First-principles data

r2SCAN on HSE06 geometries run on 4H-SiC in P63mc, Hg on Si's site, 4H polytype, charge -1, spin 1/2, on the hexagonal site of Si, about C1 symmetry finished: net spin on all the C atoms = 0.85 electrons, net spin on all the Hg atoms = 0.11 electrons, net spin on all the Si atoms = 0.05 electrons